Simulation summary

With DFT (r2SCAN), we obtain for Al1 B2 O6 Sc1 (01-12) (space group R-3) (outermost layer BO, subsurface 2 O) an energy of occupied surface states above the valence band maximum of 0.72 eV and an isotropic surface stress f (tensile positive) of 1.3 N/m.